At the r²SCAN+rVV10 level, Mo(CO)6 adsorbed on a full inhibitor layer of trimethoxy(propyl)silane (bound by Si(nPr)(OMe)3 → SiC5H13O2* + CH3O*; 1.7 per nm²) on pristine TiN(100) (in-plane cell area 1.78 nm²) shows a minimum O(molecule)–Ti(surface) distance of 2.25 Å, an elevation of the precursor's Mo above the highest non-hydrogen atom of the undisturbed layer of 0.8 Å and a sum of the Bader net atomic charges over the adsorbed molecule of -0.37 e.